DFT results

Task: estimate the scalar-relativistic LDA result for a two-atom system of uncharged Ge and Ru in free space (vs. Ecm, classical scattering on the repulsive part of V(r), lowest state found) (remark: not checked against measurements).
Answer: elastic momentum-transfer cross section Qm at 100 eV 4.23 Å², elastic momentum-transfer cross section Qm at 300 eV 2.72 Å², elastic momentum-transfer cross section Qm at 1000 eV 1.48 Å² and elastic momentum-transfer cross section Qm at 3000 eV 0.801 Å²